Within PET-OMat-S (machine-learned potential), SnAlAsSe in P4/mmm, tetragonal is found to have a B0 of 63 GPa.
ordered Sn0.75Ge0.25O2 in P2/m, monoclinic was studied in r2SCAN+D3(BJ), where its computed band gap equals 2.38 eV.
KCaZrBiO6 in F-43m, cubic was studied in RPBE, where its CBM effective mass equals 0.35 m_0.
BaSrTi2O6 in R3m (-2% biaxial strain in the (0001) plane) was studied in PBEsol, where its average volume per atom equals 11.9 Å3/atom.
Within HSE06, Al2PBr in P-6m2 is found to have a computed band gap of 0.00 eV.
Within r2SCAN, BaSrZr2O6 in Amm2, orthorhombic is found to have a CBM effective mass of 0.53 m_0.
Within SevenNet-l3i5 (machine-learned potential), AlIn5N6 in Cm is found to have a lowest zone-centre optic mode frequency (negative when imaginary) of 87.34 cm⁻¹.
Within HSE06@PBE, a two-dimensional structure of molybdenum disulphide is found to have an ionization energy of 6.08 eV.
Within LDA, SnGeSi2O8 in Pmmm, orthorhombic is found to have a CBM effective mass of 0.32 m_0.
BeMg3Hg3S7 in R3m, rhombohedral was studied in PET-OMat-S (machine-learned potential), where its B0 equals 55 GPa.
SnSi7 in P3m1 (-1% biaxial strain in the (0001) plane) was studied in PET-MAD-S 1.6 (machine-learned potential), where its average volume per atom equals 21.5 Å3/atom.
Within r2SCAN, a sheet of In2SeS is found to have a cell length a of 3.957 Å, a mean nearest-neighbor separation of 2.590 Å, a thickness excluding van der Waals radii of 5.232 Å, a minimum first-shell distance around S of 2.547 Å and a largest S–ligand distance in the first coordination shell of 2.547 Å.
NbTi3O8 in C2/m, monoclinic (-3% biaxial strain parallel to (001)) was studied in PBEsol, where its elastic strain energy equals 17.81 meV atom⁻¹ and its average in-plane stress (σxx + σyy)/2 (tensile > 0) equals -8.709 GPa.
MgMnO2 in Cm was studied in PBE, where its mean distance between the manganese site and the 4 closest atoms equals 2.044 Å.
Within MACE-MPA-0+D3(BJ) (machine-learned potential), WMoSe2Te2 in P3m1 (-0.8% uniaxial strain along [1-100]) is found to have an elastic strain energy of 0.588 meV atom⁻¹ and a σ_uniaxial (tensile > 0) of -1.040 GPa.
Sb2STe2 in R3m, rhombohedral was studied in PBEsol+D3(BJ), where its directional harmonic mean hole mass ⟨1/mh*⟩⁻¹ equals 0.221 m_0.